Within HSE06, the (010) surface of TeO2 (space group Ima2) (13.1 Å film) is found to have a VBM depth below vacuum of 7.66 eV. Within HSEsol, the (11-20) facet of KClF2 (space group R-3m, No. 166) (8.6-Å-thick slab) is found to have a VBM depth below vacuum of 7.59 eV. Within HSE12, a sheet of SnTeS4 (space group C2/m) (2 layers) is found to have a VBM depth below vacuum of 6.33 eV. Within WC, the (0001) surface of BiAs3 (space group R-3m) (3.7 Å film) is found to have a VBM depth below vacuum of 5.19 eV. The (11-20) facet of GaBNP (space group P3m1, No. 156) (7.9-Å-thick slab) was studied in LDA, where its VBM depth below vacuum equals 5.54 eV. Within r²SCAN, the (001) facet of RbZnI3 (space group C2/m, No. 12) (17.5-Å-thick slab) is found to have a VBM depth below vacuum of 6.08 eV. Within SG4, the (110) facet of Lu4Hf3O12 (space group P-1, No. 2) (7.8-Å-thick slab) is found to have a VBM depth below vacuum of 5.80 eV. The (001) facet of TiTaO4 (space group P2/c, No. 13) (10.0-Å-thick slab) was studied in r²SCAN, where its VBM depth below vacuum equals 3.82 eV. The (110) facet of SrPtO3 (space group Cmcm, No. 63) (12.2-Å-thick slab) was studied in PBEsol, where its VBM depth below vacuum equals 4.39 eV. Within r²SCAN, the (100) facet of Ba2ThAg2Se5 (space group C2/m, No. 12) (19.0-Å-thick slab) is found to have a VBM depth below vacuum of 4.38 eV. Within HISS, the (100) facet of Mg3MoN4 (space group C2/m, No. 12) (9.0-Å-thick slab) is found to have a VBM depth below vacuum of 5.87 eV. A nanosheet of GeP was studied in r²SCAN, where its VBM depth below vacuum equals 5.97 eV. Within HSE06, the (11-20) facet of AuCoO2 (space group R-3m, No. 166) (7.2-Å-thick slab) is found to have a VBM depth below vacuum of 4.83 eV. The (100) facet of ordered In0.6Al0.4P0.8As0.2 (space group C2, No. 5) (4.5-Å-thick slab) was studied in PBEsol, where its VBM depth below vacuum equals 5.36 eV. A (0001) film of Ge3N4 (about 8 Å thick, with Sb for the outermost N) was studied in HSE06, where its VBM depth below vacuum equals 5.65 eV. Within r2SCAN+rVV10, the (110) facet of Cs2RbAsF6 (space group Fm-3m, No. 225) (13.3-Å-thick slab) is found to have a VBM depth below vacuum of 5.19 eV.